crystal	symmetry	case	theory	remark	result
CuLaYZn	F-43m	-	DFT-LDA	-	density of states within about 0.2 eV of the Fermi level 1.012 states/eV per atom; mean Fermi velocity 3.157 10⁵ m/s
Ru5Ta	P-62m	-	LAK	-	density of states within about 0.2 eV of the Fermi level 1.082 states/eV per atom
Bi3CsMgZn3	Pmm2	-	GGA-PBEsol	-	lowest optical phonon at the zone centre (negative if imaginary) -29.14 cm⁻¹
ZrVO4	Pc	-	r2SCAN meta-GGA	-	density 5.321 g/cm³; mean distance to the nearest neighbour 1.893 Å; lattice constant a 4.882 Å; lattice constant b 4.945 Å; lattice constant c 5.359 Å; β of the conventional cell 95.96 °
BaMn2Pb2	Fmmm	-	MACE-MPA-0 (machine-learned potential)	-	volume 29 Å³/atom
SrGa5	P6/mmm	-	rev-vdW-DF2	-	formation energy -0.3 eV/atom
Al3GaN3P	Cm	-	HISS	-	volume 13 Å³/atom
Al2Bi3Ga2P	R3m	same cell size and shape as Ga2Al2PSb3	HSE12s	-	calculated band gap 0.0 eV
IrPdCuAl	F-43m	+0.5% uniaxial strain along [110]	HSE06 hybrid DFT	without LO-TO splitting	highest zone-center phonon frequency 294 cm-1
Al2CuLiSe4	I-4	-	vdW-DF2	-	volume 24 Å³/atom
Ti6Al2N	Fm-3m	-	MACE-MPA-0 (machine-learned potential)	-	formation energy -0.7 eV/atom
FScSe	P63/mmc	-	AM05	-	elastic constant C13 54.35 GPa; elastic constant C33 166.8 GPa; elastic constant C44 65.39 GPa; Poisson's ratio (Hill average) 0.279; longitudinal speed of sound in a polycrystal 5.903 km/s; transverse speed of sound in a polycrystal 3.271 km/s